DFT (PBE) gives trigonal C1 Hf5 N5 Nb1 [P3m1] (under 8 GPa pressure) a lattice constant a of 3.186 Å, a c of 15.54 Å, a D_calc of 12.97 g/cc, a mean NN distance of 2.240 Å, a shortest Nb–neighbor distance in the first coordination shell of 2.235 Å and a largest Nb–ligand distance in the first coordination shell of 2.238 Å. MS2 predicts that cubic Ga4 Mn1 [Im-3m] has a magnetic moment of 0.00 μB/atom. DFT (PBEsol) gives orthorhombic Ge1 O8 Ti3 [Cmmm] an enthalpy of formation of -2.79 eV/atom. CHGNet 0.3.0 (machine-learned potential) gives rhombohedral Al1 In1 N2 [R3m] (under 1 GPa pressure) a mean atomic volume of 13.2 Å3/atom. DFT (PBEsol) gives trigonal Cd1 Mg2 Te4 Zn1 [P3m1] (P3m1 site ordering, fraction of unlike pairs = 30%) an E − E(P3m1 order, 20% unlike pairs) of 1.137 meV per atom. DFT (PBEsol) gives a sheet of PbO a calculated direct band gap of 2.501 eV. r2SCAN meta-GGA predicts that tetragonal F1 H1 K2 [P4/mmm] has a hole effective mass (harmonic mean over directions) of 1.278 m_0. SevenNet-0 (machine-learned potential) gives orthorhombic Ir1 Mo1 Pt1 W1 [Pmm2] a G_H of 70.55 GPa, an aggregate Young's modulus Y (VRH) of 196.5 GPa, a Poisson's ratio (Hill) of 0.393, a longitudinal wave velocity of the polycrystalline aggregate of 4.715 km s⁻¹, a v_t (polycrystal) of 1.980 km s⁻¹ and a Debye characteristic temperature from elastic data of 268.0 K. DFT-LDA predicts that Ba2ZrTiO6 [Fm-3m] has a D_calc of 6.362 g/cc, a mean NN distance of 2.158 Å, a lattice constant a of 8.104 Å and a Ba-site bond length averaged over the 8 nearest neighbours of 2.866 Å. r2SCAN meta-GGA predicts that trigonal C2 Ge3 S2 [P3] has a mean atomic volume of 19.5 Å3/atom. SevenNet-l3i5 (machine-learned potential) gives PtAuCd2Ge2 [R-3m] an enthalpy of formation of -0.23 eV/atom. DFT (PBE) gives ZnCo3C [Pm-3m] (spins ferromagnetic) a magnetic moment of 0.21 μB/atom. DFT (PBE) gives WTi2VSi4 [Pmm2] (-0.75% biaxial strain in the (001) plane) a largest Si–ligand distance in the first coordination shell of 3.100 Å and a perpendicular strain ε_⊥ along the (001) normal of 0.899 %. SevenNet-0+D3(BJ) (machine-learned potential) predicts that CuPt-ordered InGaAs2 [R3m] has a mean atomic volume of 25.7 Å3/atom. rigid-ion Morse (force field) predicts that SrAl2ZrO6 [R32] has a mean atomic volume of 10.4 Å3/atom. MACE-MPA-0 (machine-learned potential) predicts that rhombohedral Ga1 In1 O6 Y2 [R3] has a mean atomic volume of 13.3 Å3/atom. r2SCAN meta-GGA predicts that Ti3ZrNb2N6 [P3m1] (at 4 GPa) has a DOS within ~0.4 eV of E_F of 0.413 states/eV per atom. DFT (PBE) gives monoclinic O6 Ru1 Sn1 Sr2 [C2/m] (-1% biaxial strain parallel to (100)) a mean atomic volume of 13.0 Å3/atom. rVV10 predicts that trigonal Al2 Ge2 O5 [P-3m1] (at the lattice parameters of Ge2Ga2O5) has a calculated band gap E_g of 0.67 eV. DFT-LDA gives zinc-blende InP [F-43m] a lattice constant a of 5.832 Å, a D_calc of 4.881 g/cc and a mean NN distance of 2.525 Å. Experimentally, it has a = 5.869 Å (cubic) and a density of 4.787 g/cm³ (300 K). DFT (PBEsol) gives monoclinic BaBiO3 [C2/m] (remark: doubtful) a DOS within ~0.2 eV of E_F of 0.044 states/eV per atom. DFT (PBEsol) predicts that monoclinic Al1 C2 Si1 Zr4 [Pm] (under 20 GPa pressure) has a DOS within ~0.2 eV of E_F of 0.281 states/eV per atom. DFT (PBEsol) gives orthorhombic C3 Si2 Sn1 [Imm2] (remark: doubtful) an ε(0) of 11.8. r2SCAN meta-GGA gives beta-Si3N4 [P63/m] an electron band mass of 0.49 m_0. When Si3N4 (amorphous) is measured, the electron mass is 0.5 m_e (film, approximate value).